When aurostibite (gold diantimonide) (DFT-r2SCAN optimised crystal structure) is calculated with r2SCAN, the product ρλ of resistivity and mean free path (constant mean free path) is 16.6 ×10⁻¹⁶ Ω m².